Task: estimate the r²SCAN result for Zr at the Σ17 (530)[001] symmetric tilt boundary in bcc Mo (Γ = 1/0.87 atoms/nm²) (remark: only its sign was checked against measurements).
Answer: Rice-Wang ΔW_sep per solute, no solute migration to a better surface site after cleavage (< 0 embrittling) -0.16 eV and change in ideal work of separation per area, solute remaining where cleavage leaves it -0.03 J/m^2

Task: estimate the r²SCAN result for Sc segregant at the Σ11 (113)[1-10] STGB in fcc Ir (Γ = 1/0.86 atoms/nm²) (remark: only its sign was checked against measurements).
Answer: Rice-Wang ΔW_sep per solute, no solute migration to a better surface site after cleavage (< 0 embrittling) -0.52 eV and change in ideal work of separation per area, solute remaining where cleavage leaves it -0.10 J/m^2

Task: estimate the r²SCAN result for O (interstitial) at the MoSi2(110)∥SiC(111) coincidence interface (tetragonal MoSi2, Si-terminated 3C-SiC) (one solute per 0.71 nm² of interface, lattice-matched at 4:9 surface cells with a 0.1° twist, mismatch strain of -2% and -2.3% taken up by SiC) (remark: this method missed its lab check; an idealized interface, with no sites tried inside the SiC).
Answer: change in ideal work of separation per segregant atom, Rice-Wang thermodynamic model, segregant on the MoSi2 fracture surface (negative if embrittling) -0.13 eV and ΔW_sep (solute on the MoSi2 fracture surface) -0.03 J/m^2

Task: estimate the r²SCAN result for oxygen at the coincidence-lattice interface of molybdenum (110) with the nitrogen-terminated (111) face of TiN (one solute per 0.98 nm² of interface, lattice-matched at 14:13 surface cells with a 0.8° twist, mismatch strain of 0.2% and -2.7% taken up by TiN) (remark: this method missed its lab check; an idealized interface, with no sites tried inside the TiN; the fracture surfaces are metastable).
Answer: change in ideal work of separation per segregant atom, Rice-Wang thermodynamic model, segregant on the TiN fracture surface (negative if embrittling) 1.75 eV and ΔW_sep (solute on the TiN fracture surface) 0.29 J/m^2

Task: estimate the r²SCAN result for the Σ3 (112)[1-10] symmetric tilt CSL boundary in CsCl-type RuAl with Al substituted by Mo (Γ = 1/0.87 atoms/nm²) (remark: not checked against measurements; the host has moments that may be an artifact).
Answer: Rice-Wang ΔW_sep per solute, no solute migration to a better surface site after cleavage (< 0 embrittling) 1.05 eV, change in ideal work of separation per area, solute remaining where cleavage leaves it 0.19 J/m^2 and surface segregation energy from a substitutional site in bulk RuAl, solute left at its as-cleaved site (negative if bound) 0.60 eV

Task: estimate the RPBE result for W at the coincidence interface of Ru(0001) with N-terminated wurtzite AlN(000-1) (one solute atom per 0.76 nm², matched at 4:3 surface cells, rotated by 30°, AlN strained by 0.5% and 0.5%) (remark: the same calculation in r2SCAN missed its lab check; an idealized interface, with no sites tried inside the AlN).
Answer: free-surface minus interface segregation energy per solute atom (Rice-Wang, negative = embrittling), with the solute on the Ru fracture surface 0.03 eV

Q: What does RPBE give for O segregant at the Σ11 (113)[1-10] STGB in fcc Cu (Γ = 1/0.85 atoms/nm²) (remark: only its sign in r2SCAN was checked against measurements)?
A: The change in Griffith work of interfacial separation per solute atom (Rice-Wang, negative if embrittling), solute at the energetically preferred site on either fracture surface is -1.21 eV.

Task: estimate the r²SCAN result for As substituting for Si at the coincidence interface of C54 TiSi2(001) with Ti-terminated TiN(111) (one solute atom per 1.38 nm², matched at 7:19 surface cells, rotated by 4.2°, TiN strained by -3.1% and -3.6%, with a the shortest axis and c the longest) (remark: this method missed its lab check; an idealized interface, with no sites tried inside the TiN; may not be fully relaxed; the host has moments that may be an artifact; the interface was relaxed in a higher electronic state; the conductor would break within itself first).
Answer: change in ideal work of separation per segregant atom, Rice-Wang thermodynamic model, segregant on the TiSi2 fracture surface (negative if embrittling) -0.44 eV and ΔW_sep (solute on the TiSi2 fracture surface) -0.05 J/m^2